Computed values

* PH3 on the chlorinated (-111) surface of monoclinic HfO2, carrying 2.3 terminal and 6.9 bridging Cl per nm², intact molecule, surface coverage 0.76 nm^-2: r2SCAN+rVV10 min. nonbonded d(P···Cl), P in adsorbate, Cl in surface 3.60 angstrom, largest P-H bond length change upon adsorption -0.002 angstrom